We ran the study of adsorption in HSE06 (starting from r2SCAN's structures) on Al2Zr4S(001) surface [C2/m, #12] and found that its hydrogen adsorption energy calculated with the HSE06 hybrid functional is -1.46 eV.
When InZr3C2 MAX phase(0001) surface is calculated with the study of adsorption in HSE06 (starting from r2SCAN's structures), the hydrogen adsorption energy calculated with the HSE06 hybrid functional is -1.529 eV.
We ran the study of adsorption in HSE06 (starting from r2SCAN's structures) on B20 ruthenium monosilicide(100) surface and found that its hydrogen adsorption energy calculated with the HSE06 hybrid functional is -0.46 eV.
When the (010) surface of Cu2CdSnSeS3 [Cm] is calculated with the study of adsorption in HSE06 (starting from r2SCAN+rVV10's structures), the hydrogen adsorption energy calculated with the HSE06 hybrid functional is 0.45 eV.
We ran the study of adsorption in HSE06 (starting from r2SCAN's structures) on Nb5TiC4(100) surface [C2/m, #12] and found that its hydrogen adsorption energy calculated with the HSE06 hybrid functional is -1.21 eV, its nitrogen adsorption energy calculated with the HSE06 hybrid functional is -4.25 eV and its hydrogen adsorption energy minus nitrogen adsorption energy with the HSE06 hybrid functional is 3.041 eV.
When Al2DySi2(0001) surface [P-3m1, #164] is calculated with the study of adsorption in HSE06 (starting from r2SCAN's structures), the hydrogen adsorption energy calculated with the HSE06 hybrid functional is -0.261 eV.
When Al3Pt2La(11-3) surface [C2/m, #12] is calculated with the study of adsorption in HSE06 (starting from r2SCAN's structures), the hydrogen adsorption energy calculated with the HSE06 hybrid functional is -0.62 eV, the HSE06 adsorption energy of CO is -1.281 eV and the ΔE_ads(H) − ΔE_ads(CO) (HSE06) is 0.66 eV.
When the (11-21) surface of HfRhGe [P-62m] is calculated with the study of adsorption in HSE06 (starting from r2SCAN's structures) (remark: on one of two sides that nearly tie), the hydrogen adsorption energy calculated with the HSE06 hybrid functional is -0.755 eV.